{"formula": "Cd2RbCsF6", "sg": "Fm-3m, No. 225", "case": "uniaxial strain ∥ [111]: +2%, transverse dimensions constant", "xc": "PBE", "remark": "doubtful", "directionally averaged hole effective mass (harmonic mean) [m_e]": 1.039}
{"formula": "PtIrGeSi", "sg": "P21/m, No. 11", "case": "under uniaxial strain of -4.5% in the [010] direction", "xc": "PBEsol", "maximum distance from Pt to its first-shell neighbors [angstrom]": 2.830, "average lateral strain [%]": 1.502}
{"formula": "In4P3As", "sg": "Cm, No. 8", "xc": "r2SCAN", "remark": "doubtful: it includes the strain energy of another functional's geometry", "enthalpy of formation [eV/atom]": -0.4}
{"formula": "Hf3Mo3C2N4", "sg": "P-3m1", "xc": "PBE", "electronic density of states near the Fermi level (within about 0.4 eV) [states/eV per atom]": 0.445}
{"formula": "HfW2Si6", "sg": "C2/m", "xc": "LDA (VWN)", "electronic density of states near the Fermi level (within about 0.2 eV) [states/eV per atom]": 0.223}
{"formula": "Li3Pb", "sg": "Fm-3m", "case": "on the lattice of Li3Ge", "xc": "MACE-MPA-0 (machine-learned potential)", "frequency of the lowest Γ-point optical mode (negative values denote imaginary frequencies) [cm⁻¹]": 263.6}
{"formula": "Ti4HfSe10", "sg": "P-3m1, No. 164", "case": "biaxially strained by +0.8% in the (0001) plane", "xc": "PBE", "remark": "doubtful: the average over energy may be far from the value at the Fermi level itself, and can even change the other way", "electronic density of states near the Fermi level (within about 0.4 eV) [states/eV per atom]": 0.287}
{"formula": "Y4Pd4SiBi", "sg": "P4/m, No. 83", "xc": "PBE", "electronic density of states near the Fermi level (within about 0.2 eV) [states/eV per atom]": 0.595}
{"formula": "MgZn2O3", "sg": "C2221", "xc": "SevenNet-0 (machine-learned potential)", "enthalpy of formation [eV/atom]": -1.9}
{"formula": "AlSc3O6", "sg": "R3, No. 146", "xc": "MACE-MPA-0 (machine-learned potential)", "cell volume per atom [Å3/atom]": 11}
{"formula": "Nb5CN4", "sg": "R-3m, No. 166", "xc": "r2SCAN", "enthalpy of formation [eV/atom]": -1.0}
{"formula": "In2SbI", "sg": "P63mc, No. 186", "case": "+2% biaxial (0001) strain at constant perpendicular cell length", "xc": "HSE06", "calculated direct gap Eg,dir [eV]": 1.238}